First-principles data

formula & symmetry & system & method & remark & result \\
\hline
Hg5Zn2Te7 & F222, no. 22 & In atom occupying a Hg lattice site (InHg) (site 1 of 3), substituted fraction x = 1/10 & WC & doubtful & substitution energy 0.14 eV \\
SrNi2Ge2 & Fmmm & - & SOGGA & - & density of states within about 0.4 eV of the Fermi level 0.655 states/eV per atom \\
UCu2As2(11-20) surface & P-3m1, no. 164 & 4.0 Å slab & HSE & doubtful & electron affinity 3.45 eV \\
YAP (YAlO3) & - & - & SCAN & - & calculated widest gap near the Fermi level 6.324 eV; calculated gap between filled and empty levels 6.324 eV \\
RhNi2Te6(10-10) surface & P-31m, no. 162 & 5.8 Å slab & r²SCAN & - & work function 5.21 eV \\
Pd6Cu5Ge & Immm, no. 71 & neutral Pd antisite on the Cu site (PdCu) (next to 6 Cu and 8 Pd), 24-atom supercell, referenced to the pure elements & r²SCAN & - & formation energy 0.40 eV \\
Pt2NiAl4(10-10) surface & R-3m, no. 166 & 3.6 Å slab & HISS & - & density of states within about 0.2 eV of the Fermi level 0.362 states/eV per atom \\
WMo2Se4Te2 & - & S substituting for Se (site 2 of 4) in a sheet, 1 in 12 & r²SCAN & doubtful & electron affinity 4.18 eV \\
Y2HfN3(110) surface & I4/mmm, no. 139 & 9.5 Å slab & MS1 & - & density of states within about 0.2 eV of the Fermi level 0.196 states/eV per atom \\
PtNi2 & I41/amd & (001) surface, 5.5 Å film & GGA-PBEsol & - & surface energy 2.28 J/m2 \\
NaLiBa2H6 & P4/mmm & Ca substituting for Na, 1 in 4 & HSE & doubtful & net spin moment of the cell 0.000 μB; largest spin moment on one atom 0.000 μB \\
monoclinic BaBiO3 & C2/m, no. 12 & Mn atom occupying a Bi lattice site (MnBi) (site 1 of 2), substituted fraction x = 1/6 & WC & doubtful: it includes the strain energy of another functional's geometry & substitution energy -1.88 eV \\
W2B3 & Imm2 & (100) surface, 12.1 Å film & r2SCAN+SOC & - & work function 5.05 eV \\
GdCrO4(110) surface & I4_1/amd, no. 141 & 7.6 Å slab & HSE12s & - & net magnetic moment 1.33 μB/atom \\
TiRuO3 & R-3 & neutral C interstitial, 40-atom cell, from the pure elements & PET-OMat-S (machine-learned potential) & - & formation energy 3.88 eV \\
CaRh6Ge3Sb & P-6m2 & neutral Rh vacancy (11-fold site), 33-atom cell, from the pure elements & HSE & doubtful: it includes the strain energy of another functional's geometry & formation energy 2.07 eV \\